With r2SCAN+D3(BJ)-ATM, we obtain for Te substituting for Sb (TeSb) (4-fold site) in β-antimony(III,V) oxide (1 of 12 replaced) (remark: doubtful: it includes the strain energy of another functional's geometry) a substitutional energy of 2.91 eV.
Calculations on As substituting for C (site 4 of 4) in Si8C5Ge3 [P-4] (1 in 10) with TPSS (remark: doubtful: it includes the strain energy of another functional's geometry) yield a substitutional energy of -0.49 eV.
Calculations on Sn substituting for P (SnP) (next to 1 Al and 3 Ga) in Ga₂AlP₂Sb [P3m1, trigonal] (1 of 8 replaced) with DFT-PBE yield a substitutional energy of 1.50 eV.
With DFT (r2SCAN), we obtain for Al substituting for Pb (AlPb) in PbMgSeTe [R3m, rhombohedral] (1 of 7 replaced) a substitutional energy of 1.17 eV.